formula & symmetry & case & functional & result \\
\hline
orthorhombic GeSi3O8 & Cmmm, #65 & -1.5% (010) biaxial strain & GGA-PBE & unit cell dimension a 5.959 Å; cell parameter along the b axis 6.128 Å; c-axis length 5.412 Å; mass density 4.788 g cm⁻³; average nearest-neighbor distance 1.773 Å; d_min(Ge–first shell) 1.846 Å \\
monoclinic MgZnMo2O8 & P2, #3 & - & GGA-PBE & mean atomic volume 11.3 Å^3/atom \\